| Crystal | System | Theory | Remark | Result |
|---|---|---|---|---|
| Ru(0001)-(2×2) with 0.25 ML of O in hcp sites | C atom (bonded to H and 2 C) of intact adsorbed acetylacetone (enol), surface concentration Γ = 0.99 nm⁻² | PBEsol ΔSCF on r2SCAN+rVV10 geometries | not checked against measurements | core-level C 1s binding-energy shift (relative to C bonded to H and 2 C in gaseous Hacac, after adding the adsorbate-free surface's work function) -0.61 eV |
| dried non-crystalline SiO2 with strained, surface-exposed Si and free OH at an areal density of 1.4 nm⁻² | C atom (in C5HF6O2; bonded to 3 F and C; C-F 1.33 to 1.35 Å, C-C 1.52 Å) of reacted hexafluoroacetylacetone (enol) (split into C5HF6O2 (on Si) and H (on O)), surface concentration Γ = 0.69 nm⁻² | PBEsol ΔSCF on r2SCAN+rVV10 geometries | not checked against measurements; one small patch, and a learned potential made the glass; the surface is metastable, as it has a lower form; other products may be lower | C 1s binding energy shift relative to gas-phase Hhfac (C bonded to 3 F and C, at 1.32, 1.34, 1.35 and 1.54 Å from its heavy neighbors) -0.35 eV |